| Crystal | Symmetry | Case | Theory | E_rel (reference: P31m ordering, 67% unlike pairs) [meV per atom] |
|---|---|---|---|---|
| In3AlGa2P3As3 | P31m | P31m order with 33% unlike pairs | DFT-PBE | -0.542 |
| Na2LiGa3S3Se3 | P31m | P31m order with 33% unlike pairs | SevenNet-l3i5 (machine-learned potential) | -2.627 |